monoclinic MgPbSe4SnZn [P2/m] by PBEsol -> calculated band gap 0.00 eV
monoclinic HfHgLaP3 [P2_1/m] by HSE06 -> calculated band gap 0.00 eV